DFT results

* NaBiHf2O6 [C2/m, no. 12]: ωB97X calculated band gap 8.8 eV
* IrBO3 [R-3c, no. 167]: PBEsol+SOC calculated band gap 1.6 eV